DFT-r2SCAN gives a missing As atom near the Al$_{2}$O$_{3}$/GaAs(001) interface, As-terminated on the GaAs side (9.4 Å into the GaAs from interface 1, the upper As-terminated (001) face of GaAs against Al2O3, at a site bonded to 4 Ga) (remark: one site in one model; a metastable level in HSE06; the same calculation in HSE06 missed its lab check) a thermodynamic charge-state transition energy (+1/0) from the valence band top of GaAs of 0.48 eV and a thermodynamic charge-state transition energy (0/-1) from the valence band top of GaAs of 0.43 eV.